Simulation summary

VHf$_{3}$N [Cmcm, No. 63] / BEEF-vdW (remark: doubtful: it includes the strain energy of another functional's geometry) / energy of formation -0.6 eV per atom
CrV$_{4}$Ti [C2/m, No. 12], neutral $\mathrm{Va_{Ti}}$ defect, 24-atom cell, from the pure elements / HSE06 (remark: doubtful: it includes the strain energy of another functional's geometry) / defect formation energy 2.6 eV
AlCoIr$_{2}$(11$\bar{2}$0) surface [P3m1, No. 156], 8.1 Å film / PBEsol / surface energy 2.6 J/m²
Ag$_{2}$Mg$_{9}$Sr [P6/mmm, No. 191], $\mathrm{Pb_{Ag}}$ defect, 1 in 12 / BEEF-vdW / density of states within about 0.4 eV of the Fermi level 0.394 states/eV per atom